First-principles data

| Crystal | Symmetry | Case | Theory | WF [eV] |
|---|---|---|---|---|
| Ti₄RuAlN₂ | P6̄m2, no. 187 | (112̄0) surface, 5.9-Å-thick slab | r²SCAN+SOC | 3.44 |